Computed values

## Th3Pt3Sb4 (I-43d), (110) surface, another cut
r2SCAN results
remark: may be polar
surface energy σ: 1.3 J/m²